formula	symmetry	case	theory	remark	ΔH$_f$ [eV atom⁻¹]	experiment
Ca2 S3 Se1 Sn2	#139	-	WC	doubtful: it includes the strain energy of another functional's geometry	-1.40	-
lead scandium niobate (Pb$_2$ScNbO$_6$)	#12	-	PBEsol	-	-2.40	-
Hf1 S3 Se3 Ti1 Zr1	#8	-	r2SCAN	doubtful: it includes the strain energy of another functional's geometry	-1.58	-
Co3 Ni3 Ru2	#47	-	r2SCAN	doubtful: it includes the strain energy of another functional's geometry	0.13	-
Al1 Cu5 Ni2	#12	-	r2SCAN	doubtful: it includes the strain energy of another functional's geometry	-0.13	-
ordered Cd$_{0.125}$Hg$_{0.875}$Te	#160	-	BEEF-vdW	doubtful: it includes the strain energy of another functional's geometry	-0.07	-
Ag1 Ga1 P2 Se6	#163	-	rev-vdW-DF2	-	-0.18	-
Bi1 Ti7	#139	-	LDA	doubtful: it includes the strain energy of another functional's geometry	-0.03	-
Zr4PdNi	I422	-	r2SCAN	-	-0.39	-
ordered PbI$_{1.5}$Br$_{0.5}$	#164	-	PBEsol	-	-0.68	-
Al2 Ba1 O6 Zr1	#148	-	SevenNet-l3i5+D3(BJ) (machine-learned potential)	-	-3.05	-
C4 Mo1 Nb2 Ta1	#2	P$\bar{1}$-type ordering	HSE06	doubtful: it includes the strain energy of another functional's geometry	-0.51	-
CdZrO3	R-3c	-	PBEsol	-	-2.51	-
MgAl2GeO6	R3	-	optPBE-vdW	-	-2.79	-
Cu1 Ni1 Sn8	#21	-	r2SCAN	-	0.06	-
Mg2 O6 W1 Y1	#146	-	mBEEF	doubtful: it includes the strain energy of another functional's geometry	-2.86	-
Ca2 Ga1 Pd2 Sn3	#8	-	PBEsol	-	-0.72	-
Cd1 Cs4 Mg1 Si2	#12	-	PET-MAD-S 1.6+D3(BJ) (machine-learned potential)	-	-0.04	-
In1 Ni12 Si3	#123	-	SevenNet-0 (machine-learned potential)	-	-0.35	-
Al5 Ni3 Pt2	#123	-	HSE06	doubtful: it includes the strain energy of another functional's geometry	-0.88	-
Ge1 In1 P1	#186	-	BLYP	doubtful: it includes the strain energy of another functional's geometry	0.11	-
Ag2 Ba1 Se1 Si1 Te3	#35	-	HSE06	-	-0.72	-
zinc nitride (Zn$_3$N$_2$)	#139	-	r2SCAN	doubtful: it includes the strain energy of another functional's geometry	0.19	Zn3N2 (cubic, Ia-3): formation enthalpy = -22.6 kJ/mol (298 K)
In4Ga3N6Sb	R3m	-	PBEsol	-	-0.02	-